| crystal | space group | system | functional | remark | Ir-rich equilibrium activation enthalpy of diffusion via V_Ir, with its most stable site as the zero of energy [eV] | equilibrium activation energy Q for diffusion via Ir vacancies in the O-rich limit, measured from its lowest-energy site [eV] |
|---|---|---|---|---|---|---|
| IrO2 | P4_2/mnm | Zn dissolved, chemical-potential range limited by precipitation of the pure elements or by vacancies forming spontaneously, without other compounds as competing phases | optB86b-vdW on r2SCAN geometries | the same calculation in r2SCAN missed its lab check; this route is in doubt | 7.10 | 4.26 |